Simulation summary

| crystal | space group | system | functional | isotropic hyperfine parameter A_iso of ¹⁴N [MHz] | dipolar hyperfine coupling T of ¹⁴N (A∥ = A_iso + 2T) [MHz] | quadrupolar coupling constant CQ for nitrogen-14 [MHz] | spin density integrated over the atom's Voronoi cell [electrons] | s contribution to the site's PAW-sphere spin magnetisation [electrons] | p-projected spin magnetization within the atom's PAW sphere [electrons] |
|---|---|---|---|---|---|---|---|---|---|
| wurtzite aluminum nitride | P63mc | pair made of an Al-site vacancy and Sc at the Al position (V_Al–Sc_Al), charge -2, spin 1/2, about C1 symmetry, nucleus: N with 4 Al at 1.89 to 1.90 Å, 2.89 Å from the atom with the most spin | HSE06 | 4.21 | 2.01 | -0.05 | 0.034 | 0.002 | 0.025 |